## SrMg2ZnGa (I4mm)
r²SCAN results
field gradient Vzz (Ga): 0.93 ×10²¹ V/m²
field gradient's asymmetry (Ga): 0.00
quadrupole coupling size (Ga): 3.84 MHz
highest NQR line (Ga): 1.92 MHz

## Tl2Ba4O6(CO3) (Cm, no. 8)
r²SCAN results
field gradient Vzz (Tl): -44.7 ×10²¹ V/m²
field gradient's asymmetry (Tl): 0.44
field gradient Vzz (C): 3.14 ×10²¹ V/m²
field gradient's asymmetry (C): 0.01

## NiPdPtZn (I-4m2)
r²SCAN results
field gradient Vzz (Ni): 7.32 ×10²¹ V/m²
field gradient's asymmetry (Ni): 0.00
quadrupole coupling size (Ni): 28.7 MHz
highest NQR line (Ni): 14.3 MHz
field gradient Vzz (Pd): 4.44 ×10²¹ V/m²
field gradient's asymmetry (Pd): 0.00

## SrEuZrTiO6 (F-43m, no. 216)
r²SCAN results
field gradient Vzz (Sr): 0.00 ×10²¹ V/m²
field gradient Vzz (Eu): 0.00 ×10²¹ V/m²
field gradient Vzz (Zr): 0.00 ×10²¹ V/m²
field gradient Vzz (Ti): 0.00 ×10²¹ V/m²
field gradient Vzz (O): 0.80 ×10²¹ V/m²
field gradient's asymmetry (O): 0.80